Ti solute atom at the [1$\bar{1}$0]-axis Σ11 symmetric tilt CSL boundary on the (332) plane of fcc Al, one solute per 1.12 nm² of boundary area by r2SCAN (remark: this method missed its lab check; may depend on the cell's size) → segregation energy at the preferred site with respect to the substitutional position in bulk Al (negative = exothermic) -0.11 eV
amorphous In-Zn oxide (In:Zn = 5:1), Zn atom (bonded to 4 O and 1 H; to 4 O without the defect; 2.16 Å from the defect) at an O vacancy holding two H (charge 0; as two H on metals; the missing O was bonded to 3 In; nearest metals In at 2.0 Å, In at 2.1 Å, In at 2.2 Å, In at 3.3 Å and Zn at 3.3 Å) by r2SCAN (remark: such values missed their lab check; a learned potential made the glass) → ⁶⁷Zn NMR quadrupolar coupling parameter C_Q 24.7 MHz, asymmetry parameter η of the electric field gradient tensor 0.37
amorphous-phase In$_{2}$O$_{3}$, In atom (bonded to 7 O; to 6 O without the defect; 2.66 Å from the defect) at interstitial H (charge +1; as a hydroxyl; nearest metals In at 2.4 Å, In at 2.7 Å, In at 2.7 Å, In at 2.8 Å and In at 2.8 Å) by r2SCAN (remark: not checked against measurements; a learned potential made the glass; without the cell's charged background, about 0.2 eV higher per unit of positive charge; with the core hole its sign may differ) → ΔE$_{B}$(In 1s, initial state) with respect to the pristine-film In average 0.24 eV, In 1s BE shift (initial state only, same atom, defective minus pristine) 0.12 eV
amorphous In-Ga-Zn oxide (In:Ga:Zn = 5:1:3), O atom (bonded to 3 In and 1 Zn; 3.20 Å from the defect) at an O vacancy (charge 0; the missing O was bonded to 2 In and 2 Zn; nearest metals Zn at 1.5 Å, In at 1.9 Å, In at 2.0 Å, Zn at 2.9 Å and Zn at 3.5 Å) by HSE06 on r2SCAN geometries (remark: such values missed their lab check; a learned potential made the glass; the structure isn't a minimum in HSE06) → oxygen-17 quadrupolar coupling C_Q -2.23 MHz
bare Ge(100), with buckled dimers (p(2×2)), S atom (in F2S; bonded to 2 F, and to Ge of the surface) of reacted SF4 (split into F2S (on Ge) and 2 × F (on Ge)), coverage 0.78 per nm² by r2SCAN ΔSCF on r2SCAN+rVV10 geometries (remark: not checked against measurements; other products may be lower) → S 2p3/2 binding-energy shift excluding final-state relaxation, relative to S coordinated to 4 F in gaseous SF$_{4}$ -2.14 eV
wurtzite aluminium nitride [P6$_{3}$mc], H$_{i}$–Ti$_{Al}$ center, charge -2, spin 1, about Cs symmetry, nucleus: Ti with 1 H at 1.76 Å and 4 N at 2.11 to 2.19 Å, part of the defect and with the most spin by HSE06 (remark: transition-metal guests' couplings missed their lab check; much of the isotropic part may be the PAW potential's error; the orbital term is left out, and may be large) → isotropic hyperfine parameter a for ⁴⁷Ti 30.8 MHz
amorphous Ga2O3, O atom (bonded to 3 Ga; 2.58 Å from the defect) at an O vacancy (charge 0; the missing O was bonded to 3 Ga; nearest metals Ga at 1.4 Å, Ga at 1.7 Å, Ga at 2.3 Å, Ga at 3.0 Å and Ga at 3.6 Å) by LAK on r2SCAN geometries (remark: such values missed their lab check; a learned potential made the glass) → oxygen-17 quadrupolar coupling C_Q 5.53 MHz
single Ta atom adsorbed on Pt(100) by r2SCAN+rVV10 → closest Pt separation at the diffusion saddle point (lowest-barrier hop) 2.29 Å, elevation above the unadsorbed surface's outermost atom at the activated state of the easiest hop 1.64 Å, Bader charge at the transition state for the most favourable hop 1.35 e, Hirshfeld spin moment (absolute value) of the diffusing adatom at the top of the lowest hopping barrier 0.00 μ_B
trinickel silicide [Pm$\bar{3}$m], interstitial He (He$_{i}$) diffusion by PBEsol + harmonic transition-state theory on rescaled r2SCAN geometries and vibrations (remark: not checked against measurements; most of the impurity would be trapped at vacancies, so a measured diffusivity would be lower) → common logarithm of the diffusion constant in m² s⁻¹ at 100 °C -11.7, common logarithm of the diffusion constant in m² s⁻¹ at 400 °C -9.0, common logarithm of the diffusion constant in m² s⁻¹ at 800 °C -7.9, diffusion activation energy Q (from the slope of the Arrhenius plot at 400 °C) 0.43 eV, log₁₀ of the diffusivity prefactor in m²/s at 400 °C -5.8
amorphous In-Ga-Zn-O (In:Ga:Zn = 1:4:1), O atom (neighbours Ga at 1.82 Å (which has 4 O), Ga at 1.85 Å (4 O), Ga at 1.97 Å (6 O)), defect-free, melt-quenched sample 8, broadened by 1 eV, energy scale aligned to the experimental peak of ZnO by r2SCAN with a full core hole (remark: such values missed their lab check; a learned potential made the glass) → oxygen K-edge photoabsorption onset (defined by σ reaching 0.25 Mb) 532.74 eV, centroid energy of the O K-edge absorption spectrum between 528 and 548 eV 538.85 eV, X-ray absorption peak energy E$_{p}$ (O K edge, 1st of 3 peaks) 534.8 eV, O K-edge absorption peak energy (2nd of 3 peaks) 538.0 eV, O K-edge photoabsorption peak location (no. 3 of 3) 540.1 eV
Ge–Si bond scission in aqueous Ge(OH)$_{3}$-SiH$_{3}$, a molecular model of SiGe, by H2O with the aid of H$_{3}$PO$_{4}$, reactants plus 3 explicit H2O, etchant conc. 1 M, direct non-adduct route by r2SCAN-D4/SMD//B3LYP-D4 (remark: this method missed its lab check; ωB97M-V's barriers for Ge and SiGe are far above those from measured etch rates) → Gibbs free energy barrier at 25 °C (largest rise from the reactants or any preceding minimum) 170.1 kJ mol⁻¹, log10 of the Eyring rate constant per bond (s⁻¹) at 25 °C and 1 M etchant -17.0
*CH$_{2}$NH$_{2}$ → *CHNH$_{2}$ + *H on Mo$_{5}$Si$_{3}$(110) (Si-terminated) by RPBE//rev-vdW-DF2 → activation barrier relative to the adsorbed reactant 0.98 eV
a-Ga-Zn-O (cation ratio Ga:Zn = 5:1), O atom (bonded to 3 Ga; to 3 Ga and 1 Zn without the defect; 2.87 Å from the defect) at an O vacancy holding two H (charge 0; as two H on metals; the missing O was bonded to 3 Ga; nearest metals Ga at 1.7 Å, Ga at 1.9 Å, Ga at 2.1 Å, Zn at 2.9 Å and Ga at 3.0 Å) by HSE06 on r2SCAN geometries (remark: such values missed their lab check; a learned potential made the glass) → oxygen-17 quadrupolar coupling C_Q 4.94 MHz
amorphous In-Ga-Zn-O (In:Ga:Zn = 4:1:1), In atom (bonded to 6 O; 3.58 Å from the defect) at an O vacancy (charge +2; the missing O was bonded to 3 In and 1 Ga; nearest metals Ga at 2.3 Å, In at 2.6 Å, In at 2.6 Å, In at 2.6 Å and Zn at 2.7 Å) by LAK on r2SCAN geometries (remark: such values missed their lab check, which had only other elements; a learned potential made the glass) → QCC C_Q for In-115 219 MHz
monoclinic ZrO2 [P21/c], N on O's site next to Y on Zr's site, charge -1, spin 1/2, on the O site with 4 Zr at a mean 2.21 Å, about C1 symmetry, nucleus: Zr with 6 O at 2.07 to 2.25 Å and 1 N at 2.25 Å, 2.25 Å from the atom with the most spin by HSE06 (remark: this charge is never the stable one) → Voronoi spin population of the atom -0.008 electrons, l = 0 projected spin population in the atom's PAW sphere -0.003 electrons, atomic p spin population ρ$_{p}$ (PAW sphere) -0.001 electrons, d-orbital spin population in the atom's PAW sphere -0.007 electrons
bare Ir(111), band of the symmetric Ir-C stretch of CH bonded to two C and Ir (one mode per cell) at the reacting site after the step RuCp2 → Ru(C5H5)* + C5H5*, 1.0 nm² cell by PBEsol (remark: the product may have lower forms) → avg. bond length (stretching bonds) 2.178 Å
amorphous In-Ga oxide (In:Ga = 1:2), Ga atom (neighbours O at 1.81, 1.84, 1.86 and 1.90 Å; nearest metal Ga at 2.70 Å; 3.43 Å from the defect) at an O vacancy (charge +2; the missing O was bonded to 1 In and 2 Ga; nearest metals Ga at 2.1 Å, In at 2.1 Å, Ga at 2.2 Å, Ga at 2.6 Å and Ga at 3.4 Å) by r2SCAN (remark: not checked against measurements; a learned potential made the glass; without the cell's charged background, about 0.2 eV higher per unit of positive charge; with the core hole its sign may differ) → ΔE$_{B}$(Ga 1s, initial state) with respect to the pristine-film Ga average 0.38 eV, Ga 1s BE shift (initial state only, same atom, defective minus pristine) 0.35 eV
a shorted capacitor of wurtzite Al0.67Sc0.33N (0001) between Mo(110) electrodes, 8 cation planes thick, ordered alloy with zigzag chains of the rarer cation, bcc Mo strained to fit the film, abrupt single-domain model, with Sc in place of all the outermost cations at its top interface by PBEsol on r2SCAN+rVV10 geometries (remark: not checked against measurements; carriers spilled into the film in r2SCAN+rVV10, so barriers and fields reflect a pinned band edge, not the interface; such voltages were far off in lab checks, mostly with the wrong sign) → built-in potential at zero displacement field (top minus bottom electron barrier) -0.28 V
second transition state in the aqueous cleavage of the Ge-Si bond of GeH(SiH3)(OH)-SiH3 (a cluster model of SiGe) by F⁻ with NH4⁺, 3 further explicit waters, etchant at 1 mol/L, its parts already together, direct path with no adduct; at this point: H transfer by ωB97M-V/SMD//B3LYP-D4 → intrinsic atomic orbital (IAO) charge on the Ge center 1.02 e, leaving-silicon IAO charge -0.05 e
CH$_{3}$NC(CH$_{3}$)O* → CH$_{3}$C(O)NCH$_{2}$* + H* on Cu(111) by rev-vdW-DF2 (remark: this method missed its lab check) → activation barrier relative to the adsorbed reactant 1.40 eV
silicon (100)-(2×1) with a single hydrogen on each dimer atom, etch step I(g) → I (on its neighbour Si), with the surface's Si-Si (the named bond) parted, and Si-H formed (the first reaction of I• near the Si-Si dimer bond of (*Si)2(*SiH)SiI), surface unit cell of 1.18 nm² by RPBE//r2SCAN+rVV10 (remark: not checked against measurements; the gas has taken charge in one state, which semilocal DFT tends to put too low; without the halogen atom's spin-orbit coupling) → reactant adsorption energy before reaction (negative means binding) -0.05 eV
amorphous In-Ga-Zn oxide (In:Ga:Zn = 2:1:3), Ga atom (neighbours O at 1.83, 1.93 and 1.93 Å; H at 1.59 Å; nearest metal Zn at 2.80 Å; 1.59 Å from the defect) at an O vacancy holding one H (charge -1; as H on metal; the missing O was bonded to 2 In and 1 Ga; nearest metals Ga at 2.0 Å, In at 2.4 Å, In at 2.4 Å, Zn at 3.1 Å and Ga at 3.1 Å) by LAK ΔSCF on r2SCAN geometries (remark: not checked against measurements; a learned potential made the glass; it may ionize in a larger cell; metals trap two of the electrons, and in HSE06 such forms are almost never as stable as charge +1; includes a lasting rearrangement of the glass; without the cell's charged background, about 0.2 eV higher per unit of positive charge) → ΔE$_{B}$(Ga 2p) with respect to the pristine-film Ga average -0.24 eV
[Au(C$_{3}$H$_{3}$O$_{4}$)(H$_{2}$O)$_{3}$]²⁺ in aqueous solution, square planar, singlet, ligand bound by 1 carboxyl O, protonated at carboxyl O; ligand, in any protonation state: malonate by B3LYP-D4/C-PCM with no outer waters → highest vibrational wavenumber in the harmonic approximation 3710 1/cm
ordered Ga$_{0.75}$Al$_{0.25}$P [P$\bar{4}$3m], Zr$_{Al}$ defect, ordered structure, atoms exchanged with the bulk elements by r2SCAN with HSE06 band edges (remark: not checked against measurements) → formation energy with the Fermi level at midgap 1.01 eV, ground-state defect charge for E$_{F}$ − E$_{V}$ = E$_{g}$/2 1 e
alpha-aluminum(III) oxide [R$\bar{3}$c], Ge$_{Al}$–Ge$_{Al}$ center, energetically preferred configuration in each charge state by DD-r2SCAN (remark: the pair may not be bound; not checked against measurements) → P$_{min}$ (q = -2, E$_{F}$ at VBM), lowest principal value of the elastic dipole tensor P$_{ij}$ (P > 0 for expansion) 16.2 eV, intermediate principal component of the defect elastic dipole in charge state -2, Fermi energy at the valence-band maximum, positive for a defect that expands the host 54.4 eV, largest principal elastic dipole component, q = -2, Fermi level referenced to and set at the VBM (positive sign for lattice dilation) 58.2 eV
a-In-Zn-O (cation ratio In:Zn = 1:1), O atom (bonded to 2 In and 2 Zn at 1.98 to 2.17 Å), pristine structure from quench run 6 by r2SCAN (remark: such values missed their lab check; a learned potential made the glass; the sign means little, as η is near 1) → oxygen-17 quadrupolar coupling C_Q 3.00 MHz, asymmetry parameter η of the electric field gradient tensor 0.99
the reaction Co(CH2CHCH2)(CO)3* + O* → Co(CO)3* + CH2CHCH2O* on Co(0001) by rev-vdW-DF2 (remark: this method missed its lab check; a ligand is bound by another atom than usual; only an estimate, as no saddle converged) → E$_{TS}$ − E$_{IS}$, with the reactants adsorbed separately as the initial state 1.52 eV
HCHO* → CH$_{2}$* + O* on Mo(110) precovered with 10.7 F/nm², 1.12 nm² surface supercell by harmonic transition-state theory on rev-vdW-DF2 (remark: this method missed its lab check on clean surfaces' barriers; the layer has a lower arrangement that the search missed; the layer rearranges into a higher form than its reference, and a lower one may exist; any barrier to entering the layer is left out) → decadic logarithm of the reactive sticking coefficient at 300 °C in the absence of blocking by the layer 0.0
dititanium nitride [P4$_{2}$/mnm], Cl at a vacancy trap on the Ti sublattice by PBEsol on rescaled r2SCAN geometries (remark: not checked against measurements; the lowest interstitial has a host atom off its site, which may take a high barrier to reach; in the undisturbed crystal it would dissolve less, bind to vacancies more strongly and perhaps move faster) → log₁₀ c$_{v}$ for 50% Cl trapping at 100 °C (c$_{v}$ in vacancies per host atom) -32.9, log₁₀ c$_{v}$ for 50% Cl trapping at 400 °C (c$_{v}$ in vacancies per host atom) -18.3, log₁₀ c$_{v}$ for 50% Cl trapping at 800 °C (c$_{v}$ in vacancies per host atom) -11.6
the reactant complex of the gas-phase protolysis Mo(NH2)F5 + NH3 → Mo(NH2)2F4 + HF, singlet by PW6B95-D3(BJ)//ωB97X-D3(BJ) (remark: not checked against measurements) → enthalpy minus the summed enthalpies of the isolated reactants, all at 298 K -68.1 kJ mol⁻¹
CuCl(110) facet, top Cu atom (originally bonded to 3 Cl) carrying 1 HCOO (the surface has 1 Cl fewer), surface unit cell of 1.60 nm² by r2SCAN+rVV10 (remark: the whole slab distorted, so it may not be the real surface) → Bader net atomic charge (NAC) of Cu 0.65 e, total Bader charge of the ligands -0.67 e, outward movement of the Cu atom -0.01 Å, shortest copper–surface bond length 2.16 Å, number of bonds still linking the Cu atom to the surface 2
Si dangling-bond defect (nearest neighbors: two O, one Si) near the Si$_{0.75}$Ge$_{0.25}$(110)/SiO$_{2}$ interface with the Si$_{0.75}$Ge$_{0.25}$ epitaxially strained to Si, 1.4 Å into the amorphous SiO2 from interface 1, total charge 0, reaction: Si-H + NH3 → Si-NH2 + H2 by r2SCAN+rVV10 (remark: one path at one site in one model; an end point may not be fully relaxed; more than one step, with one saddle converged; not checked against measurements) → E$_{a}$,fwd 0.86 eV, reverse reaction barrier 0.89 eV